First-principles data

## trigonal ZnMoN2 in P-3m1
SCAN+rVV10 results
remark: doubtful: it includes the strain energy of another functional's geometry
energy relative to the P63/mmc order: 323.3 meV/atom

## hexagonal FeWP2 in P-6m2
HSE06 results
remark: doubtful: it includes the strain energy of another functional's geometry
energy relative to the P63/mmc order: 98.22 meV/atom

## MgMoN2 in P-6m2
LDA results
remark: doubtful: it includes the strain energy of another functional's geometry
energy relative to the P63/mmc order: 462.7 meV/atom